Simulation summary

* 3C-SiC (F-43m), Ag_C, defect charge +3, carrier-phonon scattering not included: r²SCAN + T-matrix and Boltzmann transport (remark: this method missed its lab check on dopants that give free carriers; the defect's scattering is probably a little low) lattice thermal conductivity at room temperature for a defect concentration of 1 × 10¹⁷ cm⁻³ 500 W m-1 K-1, lattice thermal conductivity at room temperature for a defect concentration of 1 × 10¹⁸ cm⁻³ 484 W m-1 K-1, k_L (300 K, defect conc. 1e19 cm⁻³) 400 W m-1 K-1, lattice thermal conductivity (LTC) with 1 × 10^20 defects/cm^3 at room temperature 186 W m-1 K-1
* wurtzite AlN (P63mc), interstitial Fe, charge +2, no free-carrier scattering, 1e20 defects/cm³, averaged over directions: r²SCAN + T-matrix and Boltzmann transport (remark: this method missed its lab check on dopants that give free carriers; the defect's scattering is probably a little low) lattice thermal conductivity at room temperature with a boundary scattering length of 20 nm 27.8 W m-1 K-1, lattice thermal conductivity at room temperature with a boundary scattering length of 100 nm 58.6 W m-1 K-1, lattice thermal conductivity at room temperature with a boundary scattering length of 1000 nm 105 W m-1 K-1